Computed values

When Y in place of Hf at the 180° domain wall on (100) in polar orthorhombic (Pca21) HfO2 (with the tetragonal pattern reversed and the polar layers in register, charge -1, defect at (0, 0, 0) of the non-polar parent's cell, one defect per 51 Å² of wall, wall moving with oxygen crossing the cation plane) is calculated with r2SCAN+rVV10 (remark: not checked against measurements), the activation energy for motion of an equal area of pristine domain wall is 0.097 eV.
When the elementary step Al(CH3CH(CH2)CH3)(acac)_ad → Al(acac)_ad + CH3CH(CH2)CH3_ad on the Al/Co-terminated (110) face of CoAl (acac: acetylacetonate) is calculated with harmonic transition-state theory on rev-vdW-DF2 (remark: this method missed its lab check on barriers; the program warned about an electronic state; an earlier saddle may be higher), the log₁₀ of the forward rate constant k_f (s⁻¹) at 200 °C is 7.5, the log₁₀ of the forward rate constant k_f (s⁻¹) at 300 °C is 8.8 and the log₁₀ of the forward rate constant k_f (s⁻¹) at 400 °C is 9.7.